compound	symmetry	system	method	remark	result
NbSn2	Fddd, orthorhombic	crystal structure from r²SCAN, cell edges a, b, c in order of increasing length	HSE06	-	product ρλ of resistivity and mean free path (constant mean free path, along a) 21.7 ×10⁻¹⁶ Ω m²; product ρλ of resistivity and mean free path (constant mean free path, along b) 17.2 ×10⁻¹⁶ Ω m²; product ρλ of resistivity and mean free path (constant mean free path, along c) 27.8 ×10⁻¹⁶ Ω m²; product ρλ of resistivity and mean free path (constant mean free path, from the conductivity's mean over directions) 21.4 ×10⁻¹⁶ Ω m²
δ′-Al3Li	Pm-3m	-	HSE06	not checked against measurements	product ρλ of resistivity and mean free path (constant mean free path) 8.26 ×10⁻¹⁶ Ω m²
NbOsTe4	Pmn21, orthorhombic	crystal structure from r²SCAN, cell edges a, b, c in order of increasing length	HSE06	without dispersion, so weakly bound layers or chains may lie too far apart	product ρλ of resistivity and mean free path (constant mean free path, along a) 26.9 ×10⁻¹⁶ Ω m²; product ρλ of resistivity and mean free path (constant mean free path, along b) 103 ×10⁻¹⁶ Ω m²; product ρλ of resistivity and mean free path (constant mean free path, along c) 204 ×10⁻¹⁶ Ω m²; product ρλ of resistivity and mean free path (constant mean free path, from the conductivity's mean over directions) 58.0 ×10⁻¹⁶ Ω m²
Li2AgIn	F-43m, cubic	-	HSE06	not checked against measurements	product ρλ of resistivity and mean free path (constant mean free path) 9.73 ×10⁻¹⁶ Ω m²
LuIrSn	P-62m, hexagonal	relaxed using the r2SCAN functional	LAK	-	product ρλ of resistivity and mean free path (constant mean free path, along a) 25.4 ×10⁻¹⁶ Ω m²; product ρλ of resistivity and mean free path (constant mean free path, along c) 9.95 ×10⁻¹⁶ Ω m²; product ρλ of resistivity and mean free path (constant mean free path, from the conductivity's mean over directions) 16.8 ×10⁻¹⁶ Ω m²
YPd2Al	P63/mmc	r2SCAN structure	HSE06	-	product ρλ of resistivity and mean free path (constant mean free path, along a) 10.1 ×10⁻¹⁶ Ω m²; product ρλ of resistivity and mean free path (constant mean free path, along c) 15.4 ×10⁻¹⁶ Ω m²; product ρλ of resistivity and mean free path (constant mean free path, from the conductivity's mean over directions) 11.4 ×10⁻¹⁶ Ω m²
PtPb2	I4/mcm, tetragonal	relaxed using the r2SCAN functional	PBEsol	-	product ρλ of resistivity and mean free path (constant mean free path, along a) 11.9 ×10⁻¹⁶ Ω m²; product ρλ of resistivity and mean free path (constant mean free path, along c) 19.4 ×10⁻¹⁶ Ω m²; product ρλ of resistivity and mean free path (constant mean free path, from the conductivity's mean over directions) 13.7 ×10⁻¹⁶ Ω m²
ZrBeSi	P63/mmc, hexagonal	relaxed using the r2SCAN functional	HSE06	-	product ρλ of resistivity and mean free path (constant mean free path, along a) 45.9 ×10⁻¹⁶ Ω m²; product ρλ of resistivity and mean free path (constant mean free path, along c) 43.1 ×10⁻¹⁶ Ω m²; product ρλ of resistivity and mean free path (constant mean free path, from the conductivity's mean over directions) 44.9 ×10⁻¹⁶ Ω m²